First-principles data

Q: What does r2SCAN-D4/SMD//B3LYP-D4 give for water-induced Si–Ge bond scission in aqueous SiH(OH)2-GeH3 (a molecular model of SiGe) (associative reaction in pure water with 3 more waters included explicitly) (remark: this method missed its lab check; the change with temperature is unreliable; a lower path may exist; ωB97M-V's barriers for Ge and SiGe are far above those from measured etch rates)?
A: The log10 of the Eyring rate per bond in s⁻¹ (80 °C, in pure water) is 1.4 and the log10 of the Eyring rate per bond in s⁻¹ (160 °C, in pure water) is 2.3.

Q: What does ωB97M-V/C-PCM//B3LYP-D4 give for the aqueous cleavage of the Si-C bond of Si(NH2)3-CH2SiH3 (a cluster model of SiCN) by F⁻ (3 further explicit waters, etchant at 1 mol/L, associative path) (remark: this method missed its lab check; the change with temperature is unreliable)?
A: The log10 of the Eyring rate per bond in s⁻¹ (80 °C, 1 mol/L of etchant) is -10.6.

Task: estimate the LC-ωPBE-D3(BJ)/SMD//B3LYP-D4 result for the aqueous cleavage of the Si-C bond of SiF3-CH3 (a cluster model of a low-k organosilicate) by OH⁻ with N(CH3)4⁺ (3 further explicit waters, etchant at 1 mol/L, its parts already together, associative path) (remark: this method missed its lab check; the change with temperature is unreliable).
Answer: log10 of the Eyring rate per bond in s⁻¹ (80 °C, 1 mol/L of preassociated etchant) -9.1

Task: estimate the LC-ωPBE-D3(BJ)/SMD//B3LYP-D4 result for the oxidation of the germanium model compound Ge(OH)3–GeH3 at its Ge–Ge bond with AcOOH in water (3 extra explicit H2O, [etchant] = 1 M, multistep oxidation pathway) (remark: this method missed its lab check; the change with temperature is unreliable; ωB97M-V's barriers for Ge and SiGe are far above those from measured etch rates).
Answer: log10 of the Eyring rate per bond in s⁻¹ (80 °C, 1 mol/L of etchant) -10.0